DFT results

CoFe3Sb2(PO4)6 (R3); r2SCAN+U; E_VBM − E_VBM(opposite spin): 0.01 eV; energy of the other spin channel's band edge above the conduction band minimum: 1.19 eV
LiTl2PuBr6 (P21/c); r2SCAN+U; E_VBM − E_VBM(opposite spin): 0.56 eV; energy of the other spin channel's band edge above the conduction band minimum: 1.61 eV